At the RPBE//rev-vdW-DF2 level, the surface reaction CH3OH* → CH3O* + H* over Ir(111) in the presence of 1.9 adsorbed acac groups per nm² (1.61 nm² cell, acac: acetylacetonate) (remark: the barrier may be too high, as the path starts above the reactants' lowest state) shows an ETS − E(separately adsorbed products) of 0.43 eV.

According to HSE06 on r2SCAN geometries, an O atom (bonded to 3 In and 1 Zn; 2.83 Å from the defect) at an O vacancy holding one H (charge +1; as H on metal; the missing O was bonded to 3 In; nearest metals In at 2.0 Å, In at 2.3 Å, In at 3.4 Å, In at 3.6 Å and In at 3.8 Å) in a-In-Zn-O (cation ratio In:Zn = 2:1) (remark: such values missed their lab check; a learned potential made the glass; the sign means little, as η is near 1) has a ¹⁷O NMR quadrupolar coupling parameter C_Q of 2.57 MHz.

According to transition-state theory on r2SCAN+rVV10, a single Cr adatom at a close-packed step on vicinal W(110) (remark: this method missed its lab check on barriers; functionals disagree on its spin; the slab's magnetism may be an artefact) has a jump rate per path parallel to the step at its foot, 25 °C of 1.7e+06 s⁻¹, a jump rate per path parallel to the step at its foot, 100 °C of 3.1e+07 s⁻¹, a jump rate per path parallel to the step at its foot, 250 °C of 8.3e+08 s⁻¹ and a jump rate per path parallel to the step at its foot, 400 °C of 5.1e+09 s⁻¹.

At the binary-encounter-Bethe (BEB) theory on G0W0 levels//ωB97X-D3(BJ) level, gaseous B(CH2SiMe3)Cl2 (name: dichloro(trimethylsilylmethyl)borane) (remark: not checked against measurements) shows a Maxwell-averaged electron ionisation rate coefficient ⟨σv⟩ at Te = 2 eV of 4.2e-16 m³/s, a Maxwell-averaged electron ionisation rate coefficient ⟨σv⟩ at Te = 3 eV of 4.1e-15 m³/s, a Maxwell-averaged electron ionisation rate coefficient ⟨σv⟩ at Te = 5 eV of 3e-14 m³/s and a Maxwell-averaged electron ionisation rate coefficient ⟨σv⟩ at Te = 10 eV of 1.7e-13 m³/s.

At the DFT-r2SCAN level, an O atom (neighbours Zn at 1.96 Å (which has 4 O), Zn at 1.97 Å (3 O), Zn at 2.05 Å (4 O), Zn at 2.09 Å (4 O); 2.95 Å from the defect) at an O vacancy (charge 0; the missing O was bonded to 2 Ga and 1 Zn; nearest metals Ga at 1.6 Å, Ga at 1.8 Å, Zn at 2.5 Å, Zn at 3.0 Å and Zn at 3.4 Å) in amorphous Ga-Zn oxide (Ga:Zn = 1:5) (remark: not checked against measurements; a learned potential made the glass; with the core hole its sign may differ) shows an initial-state contribution to the O 1s binding energy shift from the average over O atoms in the defect-free film of 0.37 eV and an O 1s binding energy shift in the initial-state approximation, relative to the same atom without the defect of 0.41 eV.

At the PBEsol ΔSCF on r2SCAN+rVV10 geometries level, a C atom (in C7H9Mn; bonded to 3 H and C) of the adsorbed product of the step O-H* + Mn(EtCp)2 → O-Mn(EtCp)* + EtCpH on α-cristobalite SiO2(101) with 4.9 Q³ silanols/nm² (coverage 0.61 per nm²) (remark: its lab check passed, but had no case like this; the product may have lower forms) shows a C 1s core ionization energy (relative to the vacuum level of the surface with no adsorbate, calibrated using one experimental peak) of 289.81 eV.

At the r2SCAN-D4//ωB97X-D3(BJ) level, the reaction of BBr3 with (CH3)2NNH2 to form BBr2NHN(CH3)2 and HBr in the gas phase (remark: the same calculation in ωB97M-V missed its lab check on activation energies) shows an enthalpy barrier at 298 K with respect to the free reactants on the singlet potential energy surface of -20.4 kJ/mol.

At the r2SCAN+rVV10 level, ZrN(100) slab, initially bare, with Cl surface coverage of 4.8 atoms per square nanometre (0.84 nm² cell) shows a mean Bader charge of added Cl bonded to 1 Zr of -0.66 e and a mean Cl-Zr bond length for added chlorine bonded to 1 Zr of 2.391 angstrom.

According to ωB97X-D3(BJ), the reactant complex of the gas-phase ligand exchange Ti(N(CH3)2)2Cl2 + Al(CH3)3 → Ti(N(CH3)2)2(CH3)Cl + Al(CH3)2Cl (singlet) has a S − ΣS(free reactants) at 298 K, 1 bar of -221.9 J/(mol K), a Ti–Al distance for the extra bond between the two reactants of 2.86 angstrom, a Mayer bond order of the extra titanium–aluminum bond connecting the two reactant fragments of 0.14, a N–Al distance for the extra bond between the two reactants of 1.95 angstrom, a Mayer bond order of the extra nitrogen–aluminum bond connecting the two reactant fragments of 0.52 and an overall charge on the first reactant's atoms by Hirshfeld (stockholder) partitioning of 0.11 e.

According to LAK on r2SCAN geometries, a Ga atom (neighbours O at 1.77, 1.78 and 1.80 Å; nearest metal Zn at 3.19 Å; 2.34 Å from the defect) at an O vacancy (charge +1; the missing O was bonded to 3 Ga and 1 Zn; nearest metals Ga at 1.7 Å, Ga at 1.9 Å, Ga at 2.3 Å, Zn at 2.4 Å and Ga at 3.1 Å) in a-Ga-Zn-O (cation ratio Ga:Zn = 1:2) (remark: a learned potential made the glass; this form is never the stable one in HSE06) has a s-like net spin within the atom's PAW radius of -0.002 electrons, an on-site p spin magnetisation within the PAW radius of -0.002 electrons and a d spin density integrated over the atom's PAW sphere of 0.003 electrons.

According to DFT-HSE06, an interstitial H atom near the interface of a HfO2 layer on Ge(001) (7.0 Å into the Ge from interface 1, the upper (001) face of Ge against HfO2, bonded to 2 Ge at charge +1, bonded to 1 Ge at charge -1) (remark: one site in one model; a metastable level; this method missed its lab check) has an optical (vertical) transition level ε_opt(+1→0) above the valence band edge of Ge of 0.60 eV, a lattice relaxation energy following the vertical +1 → 0 transition of 0.10 eV, an optical (vertical) transition level ε_opt(0→+1) above the valence band edge of Ge of 0.41 eV, a lattice relaxation energy following the vertical 0 → +1 transition of 0.09 eV and a mass-weighted distortion ΔQ (+1/0) of 2.1 amu^½ Å.

According to r2SCAN+rVV10, Mg substituting for Al at the coincidence interface of Al-terminated θ-CuAl2(001) with two sheets of graphene (one solute atom per 1.08 nm², matched at 3:20 surface cells, rotated by 15°, graphene strained by 3.5% and -0.4%) (remark: not checked against measurements; an idealized interface, with no sites tried inside the graphene) has a free-surface segregation energy from a substitutional site in bulk CuAl2 (negative if bound) (solute on the graphene fracture surface) of 2.36 eV.

According to vdW-DF2, SiMe3(NHSiMe3) adsorbed on θ-TaN(0001), with a full layer of NH in the places of the next N (coverage 1.12 per nm², intact) (remark: not checked against measurements; an idealized termination) has a binding energy to the surface (negative if bound) of -0.68 eV.

At the optB88-vdW//rev-vdW-DF2 level, the decomposition of SiCl4* to SiCl3* + Cl* over silicon-terminated Mo3Si(110) with preadsorbed bromine (7.4 atoms/nm²) (1.35 nm² cell) (remark: the same calculation in rev-vdW-DF2 missed its lab check on clean surfaces' barriers; the saddle has no imaginary mode on a rigid slab; the layer rearranges into a higher form than its reference, and a lower one may exist; a lower path may have been missed) shows an energy barrier for the surface reaction from the adsorbed initial state of 2.56 eV and a transition-state level on the energy profile, with the gas-phase reactant as zero of 2.08 eV.

At the HSE06-D3//r2SCAN+rVV10 level, SiMe3(NMe2) adsorbed on AlN(10-10), with one OH on each top Al and one H on each top N (coverage 1.08 per nm², intact) (remark: not checked against measurements; the surface is metastable, as it has a lower form) shows a binding energy to the surface (negative if bound) of -0.78 eV.

At the LAK on r2SCAN geometries level, an O atom (bonded to 4 In; 3.22 Å from the defect) at an O vacancy with one H 3.4 Å away (charge -1; as H on metal; the missing O was bonded to 3 In and 1 Zn; the metals nearest to the vacant site are Zn at 1.6 Å, In at 1.9 Å, In at 1.9 Å, In at 2.8 Å and In at 3.4 Å) in a-In-Zn-O (cation ratio In:Zn = 1:1) (remark: such values missed their lab check; a learned potential made the glass; it may ionize in a larger cell; metals trap two of the electrons, and in HSE06 such forms are almost never as stable as charge +1) shows a ¹⁷O NMR quadrupolar coupling parameter C_Q of 0.88 MHz.

At the HSE06 ΔSCF on r2SCAN geometries level, a pair made of an Al atom occupying a Zr lattice site and an Al atom occupying a Zr lattice site in monoclinic ZrO2 (charge -2, atom: Al with 6 O at 1.87 to 2.26 Å, part of the defect) (remark: such values missed their lab check, which had only other elements) shows an Al 2p XPS chemical shift vs. Al on the Zr site (q = -1) of -0.43 eV.

At the G0W0@ωB97X-D3(BJ)//ωB97X-D3(BJ) level, gaseous NiCl2(tmeda) (name: dichloro(tetramethylethylenediamine)nickel) (remark: not checked against measurements) shows an ionisation energy of occupied level 25, counted from the highest, degenerate levels grouped of 13.9 eV, an ionisation energy of occupied level 26, counted from the highest, degenerate levels grouped of 14.2 eV, an ionisation energy of occupied level 27, counted from the highest, degenerate levels grouped of 14.3 eV, an ionisation energy of occupied level 28, counted from the highest, degenerate levels grouped of 14.7 eV, an ionisation energy of occupied level 29, counted from the highest, degenerate levels grouped of 14.9 eV and an ionisation energy of occupied level 30, counted from the highest, degenerate levels grouped of 15.0 eV.

According to DFT-r2SCAN, a pair made of a Si atom occupying a Hf lattice site and interstitial O in HfO2 in Pca21, no. 29 (charge 0, C1 symmetry) (remark: the structure may be metastable in r2SCAN) has an O–O bond length at the defect of 1.431 angstrom, a mean Si–O distance (defect Si to 2 O neighbours) of 1.758 angstrom and a net μ_spin of 0 Bohr magnetons.

At the HSE06 (relaxed in HSE06) level, the Cl_O defect in amorphous In2O3 (remark: a learned potential made the glass; not checked against measurements; the sites that gave a value needn't be typical) shows a site-to-site spread (1σ) in the reaction energy of filling V_O from ½Cl2 (empty q = +2, filled q = +1, EF at the CBM) of 0.19 eV.

According to binary-encounter-Bethe (BEB) theory on G0W0 levels//ωB97X-D3(BJ), gaseous As(OH) (name: hydroxoarsenic) (remark: this method missed its lab check) has a maximum total EI cross section of 6.03 Å².

According to transition-state theory on PBEsol with r2SCAN+rVV10's prefactor, a single Cu adatom on two layers of pseudomorphic Al on Ru(0001) (remark: not checked against measurements; the adatom is metastable, as it's lower once it enters or rearranges the surface; the added element's arrangement is assumed; only a scale, as the barrier is under 3 kT) has a rate constant k_hop(25 °C) per path, easiest direction of 2.3e+12 s⁻¹.

According to transition-state theory with Eckart tunneling on ωB97M-V//ωB97X-D3(BJ), the gas-phase reaction of the precursor Rh(C2H4)2(acac) with the co-reactant SiH2Cl2, giving Rh(SiH2Cl)(C2H4)2(acac)Cl by oxidative addition (acac: acetylacetonate) (remark: this method missed its lab check on rates; part of the path wasn't followed, so the barrier may be higher; may be far slower at low pressure) has a high-pressure-limit log₁₀(reaction efficiency per collision) at 100 °C of -15.9, a high-pressure-limit log₁₀(reaction efficiency per collision) at 200 °C of -13.8, a high-pressure-limit log₁₀(reaction efficiency per collision) at 300 °C of -12.4 and a high-pressure-limit log₁₀(reaction efficiency per collision) at 400 °C of -11.5.

According to PBEsol on HSE06 geometries, Ta in an interstitial position in alpha-Al2O3 in R-3c, no. 167 (charge -1, spin 1, about C1 symmetry) (remark: this charge is never the stable one; the ground state is unsure) has an integrated spin density summed over all Al sites of 0.30 electrons, an integrated spin density summed over all O sites of 0.55 electrons and an integrated spin density summed over all Ta sites of 1.15 electrons.

According to r2SCAN+rVV10//rev-vdW-DF2, the decomposition of MoOCl4* to MoCl4* + O* over silicon-terminated tetragonal MoSi2(112) with preadsorbed hydrogen (7.3 atoms/nm²) (1.24 nm² cell) (remark: the same calculation in rev-vdW-DF2 missed its lab check on clean surfaces' barriers; the layer rearranges into a higher form than its reference, and a lower one may exist; the barrier may be too high, as the path starts above the reactants' lowest state; the surface itself rearranges) has an energy barrier for the surface reaction from the adsorbed initial state of 1.01 eV.

According to r2SCAN on r2SCAN+rVV10 geometries, a Cl atom (bonded to Al, and to Ti of the surface; one of 2 alike) of intact adsorbed AlCl3 on pristine (101) facet of anatase TiO2 (coverage 0.86 per nm²) has a ground-state Bader charge of Cl of -0.77 e, a Bader charge on core-ionised Cl, counting the hole's positive charge of 0.01 e and an increase in the adsorbate's Bader electron population with the core hole (an overestimate of the charge transfer) of 0.16.

At the ωB97M-V//ωB97X-D3(BJ) level, the abstraction MoCl4(g) + GeH3(g) → MoCl3(g) + GeH3Cl(g) shows a κ_Eck at 100 °C for the highest-lying TS of 1, a κ_Eck at 200 °C for the highest-lying TS of 1, a κ_Eck at 300 °C for the highest-lying TS of 1 and a κ_Eck at 400 °C for the highest-lying TS of 1.

At the PBEsol ΔSCF on HSE06 geometries level, a Zr atom (bonded to 7 O at 2.21 to 2.67 Å and 1 Zr at 3.68 Å; 2.0 Å from the defect's centre; 2.4 Å into the amorphous ZrO2 from the interface) at an O vacancy (charge -2; 4.2 Å into the amorphous ZrO2 from the interface) in a stack of a-ZrO2/a-Al2O3 stack (remark: atoms' shifts narrowly missed their lab check; one small model of the interface) shows a ΔEB(Zr 3d) relative to the same atom in the defect-free system of -2.06 eV, an initial-state contribution to the Zr 3d core-level shift relative to the same atom without the defect of -1.04 eV and a final-state (screening) contribution to the Zr 3d binding energy shift relative to the same atom in the defect-free structure of -1.02 eV.

According to HSE06 ΔSCF on r2SCAN geometries, an In atom (neighbours O at 2.10, 2.17, 2.18, 2.18 and 2.26 Å; nearest metal In at 3.27 Å) in a-In–Ga–Zn–O with cation ratio In:Ga:Zn = 3:1:1 (defect-free, quenched sample 8) (remark: not checked against measurements; a learned potential made the glass) has a ΔBE(In 3d) relative to the In mean in the defect-free film of 0.43 eV.

According to transition-state theory on RPBE with r2SCAN+rVV10's prefactor, a single Pt adatom on Ag(111) under 3% of biaxial compression (remark: not checked against measurements; only a scale, as the barrier is under 3 kT) has a rate constant k_hop(25 °C) per path, easiest direction of 2.2e+11 s⁻¹, a rate constant k_hop(100 °C) per path, easiest direction of 3.2e+11 s⁻¹, a rate constant k_hop(250 °C) per path, easiest direction of 4.8e+11 s⁻¹ and a rate constant k_hop(400 °C) per path, easiest direction of 6.1e+11 s⁻¹.

At the RPBE//r2SCAN+rVV10 level, the reaction AsH3(g) → AsH2* + H* (dissociative adsorption; AsH2 goes to the Ga atom and H to the N atom) at two bonded surface atoms (bare Ga and bare N) on clean (110) surface of GaAs (1.35 nm² cell) (remark: r2SCAN+rVV10 missed its lab check on barriers) shows an energy barrier measured from the adsorbed state of 0.80 eV, a ΔETS with reactants at infinite separation as reference of 0.71 eV and a reverse activation barrier Ea(rev) of 1.91 eV.

According to DFT-r2SCAN, a Ga atom (bonded to 4 O; to 5 O without the defect; 2.23 Å from the defect) at an O vacancy holding one H (charge -1; as H on metal; the missing O was bonded to 1 In and 3 Ga; nearest metals Ga at 1.7 Å, Ga at 1.9 Å, Ga at 2.2 Å, In at 2.5 Å and Ga at 3.4 Å) in amorphous In-Ga oxide (In:Ga = 1:2) (remark: not checked against measurements; a learned potential made the glass; it may ionize in a larger cell; metals trap two of the electrons, and in HSE06 such forms are almost never as stable as charge +1; without the cell's charged background, about 0.2 eV higher per unit of positive charge; with the core hole its sign may differ) has an initial-state contribution to the Ga 1s binding energy shift from the average over Ga atoms in the defect-free film of 0.19 eV and a Ga 1s binding energy shift in the initial-state approximation, relative to the same atom without the defect of 0.24 eV.